Calculated properties

Within r²SCAN+rVV10, a (102) slab of LiZnIn$_3$Bi$_4$ [P-42m] is found to have an E$_{surf}$ of 0.51 J/m^2.

Within r²SCAN+rVV10, a (100) slab of B$_3$AsP$_2$ [Imm2] is found to have an E$_{surf}$ of 2.10 J/m^2.

A (10-12) slab of GaTi$_4$N$_3$ [P6$_3$/mmc] was studied in DFT-r2SCAN, where its E$_{surf}$ equals 2.10 J/m^2.

A (100) slab of FeNi$_2$Ge$_2$ [Cm] was studied in DFT-r2SCAN, where its E$_{surf}$ equals 1.40 J/m^2.

Within DFT-r2SCAN, the (11-20) surface of MgZr8Pb3C6 [P63/mcm] is found to have an E$_{surf}$ of 1.66 J/m^2.

Within r²SCAN+D3, a (112) slab of NbCo$_2$ [I4/mmm] is found to have an E$_{surf}$ of 3.07 J/m^2.

A (0001) slab of RbAg(NO$_3$)F [P-6m2] was studied in DFT-r2SCAN, where its E$_{surf}$ equals 0.23 J/m^2.

Within DFT-r2SCAN, a (213) slab of LiPt$_2$Al [I4/mmm] is found to have an E$_{surf}$ of 1.63 J/m^2.